When a neutral Pt vacancy (6-fold site) in BPt₄Sr (P6/mmm, No. 191) (36-site supercell) is calculated with r2SCAN meta-GGA, the avg. 1NN radial relaxation around the defect (+ outward, − inward) is -0.003 Å and the maximum host-atom displacement is 0.109 Å.